Computed values

According to r2SCAN+rVV10, the reaction O-H* + Hf(NMe2)4 → O-Hf(NMe2)3* + HNMe2 (first ligand exchange) on hydroxylated monoclinic-phase HfO2(-111) at 2.3 terminal OH, 2.3 bridging OH and 2.3 H2O per nm² (1.31 nm² cell) has a saddle-point distance R(H···N) of the bond formed in the reaction of 1.95 Å, a saddle-point distance R(Hf···O) of the bond formed in the reaction of 2.35 Å, a TS bond length of the scissile O-H bond of 0.99 Å and a TS bond length of the scissile Hf-N bond of 2.11 Å. At the r2SCAN+rVV10 level, the reaction O-H* + As(NMe2)3 → O-As(NMe2)2* + HNMe2 (first ligand exchange) on hydroxylated α-Al2O3(0001) slab carrying 15.3 bridging OH groups per square nanometre (1.37 nm² cell) shows a saddle-point distance R(H···N) of the bond formed in the reaction of 1.08 Å, a saddle-point distance R(As···O) of the bond formed in the reaction of 2.59 Å, a TS bond length of the scissile O-H bond of 1.64 Å and a TS bond length of the scissile As-N bond of 2.07 Å. At the r2SCAN+rVV10 level, the reaction N-SiH2(NHtBu)* + H → N-SiH2* + tBuNH2 (ligand's removal by a hydrogen atom; following N-H* + SiH2(NHtBu)2 → N-SiH2(NHtBu)* + tBuNH2; the grafted Si is bonded to one NH of the surface) on β-Si3N4(0001) with 6.0 NH2 and 6.0 NH per nm² (1.50 nm² cell) (remark: the saddle covers only part of the step) shows a saddle-point distance R(H···N) of the bond formed in the reaction of 1.34 Å, a TS bond length of the scissile Si-N bond of 1.79 Å and a TS imaginary frequency (lower bound) of 1586 cm^-1. According to r2SCAN+rVV10, the reaction N-H* + SiMe3(NMe2) → N-SiMe3* + HNMe2 (first ligand exchange) on θ-TaN(0001) capped by a complete NH layer in place of the next N plane (0.89 nm² cell) (remark: its electronic state is in doubt) has a TS distance between the H and N atoms that become bonded of 1.03 Å, a TS distance between the Si and N atoms that become bonded of 2.32 Å, a TS bond length of the N–H bond that is cleaved of 2.23 Å, a TS bond length of the Si–N bond that is cleaved of 1.99 Å and a lower bound on the TS imaginary frequency of 116 cm^-1. According to r2SCAN+rVV10, the reaction O-H* + O-Ta(NtBu)(NMe2)2* → (O)2Ta(NtBu)(NMe2)* + HNMe2 (later ligand exchange; following O-H* + Ta(NtBu)(NMe2)3 → O-Ta(NtBu)(NMe2)2* + HNMe2; the grafted Ta is bonded to one O of the surface) on a-SiO2 (4.1 OH/nm²) (1.45 nm² cell) (remark: one patch of a glass that a learned potential made) has a saddle-point distance R(H···N) of the bond formed in the reaction of 1.13 Å, a saddle-point distance R(Ta···O) of the bond formed in the reaction of 3.25 Å, a TS bond length of the scissile O-H bond of 1.38 Å and a TS bond length of the scissile Ta-N bond of 2.14 Å. According to r2SCAN+rVV10, the reaction Si-H* + Mn(iPr-amd)2 → Si-Mn(iPr-amd)* + HiPr-amd (ligand exchange on a hydrogen-ended surface; iPr-amd = N,N'-diisopropylacetamidinato) on Si(100)-(2×1), with one H on each dimer atom (1.18 nm² cell) (remark: crowded by its periodic images) has a TS distance between the H and N atoms that become bonded of 1.55 Å, a TS distance between the Mn and Si atoms that become bonded of 2.97 Å, a TS bond length of the Si–H bond that is cleaved of 1.72 Å, a TS bond length of the shorter of the two Mn–N bonds that are cleaved of 2.03 Å, a R(Mn-N) in the transition-state geometry, longer of the two bonds broken of 2.76 Å and a lower bound on the TS imaginary frequency of 957 cm^-1. At the r2SCAN+rVV10 level, the reaction H2 → H* + H* (dissociative adsorption) on clean GaN(10-10) (0.99 nm² cell) shows a TS distance between the H and N atoms that become bonded of 1.64 Å, a TS distance between the H and Ga atoms that become bonded of 1.93 Å, a transition-state interatomic distance of the H–H bond broken in the reaction of 0.86 Å and a lower bound on the TS imaginary frequency of 403 cm^-1.